Computed values

We ran PET-MAD-S 1.6+D3(BJ) (machine-learned potential) on HfTiN2Cl2 (P21/m) and found that its B_0 is 47 GPa.
We ran SevenNet-l3i5 (machine-learned potential) on Ga3PAsSb (P3m1) and found that its B_0 is 60 GPa.
We ran DFT (PBE) on In3GaN4 (P-43m) and found that its B_0 is 132 GPa.
We ran MACE-MPA-0 (machine-learned potential) on Co3Ag3Cu3InPd2 (P3m1) and found that its B_0 is 97 GPa.
When W4Mo3 (I4/mmm) is calculated with DFT (PBEsol), the B_0 is 305 GPa.
We ran MACE-MPA-0 (machine-learned potential) on TaNbC2 (P-6m2) and found that its B_0 is 304 GPa.
When BiSbSeTe2 (R3m) is calculated with PET-OMAD-S+D3(BJ) (machine-learned potential), the B_0 is 49 GPa.
When TaW6 (C2/m) is calculated with DFT (PBEsol), the B_0 is 307 GPa.
We ran SevenNet-0 (machine-learned potential) on BaSrHfTiO6 (Pmm2) and found that its B_0 is 135 GPa.
We ran Stillinger-Weber (force field) on Cd6Se2STe3 (P31m) and found that its B_0 is 48 GPa.
When YAgSe2 (P3m1) is calculated with DFT-LDA, the B_0 is 70 GPa.
When AuAgIn (F-43m) is calculated with DFT (PBEsol), the B_0 is 89 GPa.